Formula  Symmetry  Method  Result
LiMn2O3  Immm  DFT (r2SCAN)  volume 9.4 Å³ per atom
TiVBe3  P4/mmm  DFT (r2SCAN)  shear modulus 102 GPa; Young's modulus 246 GPa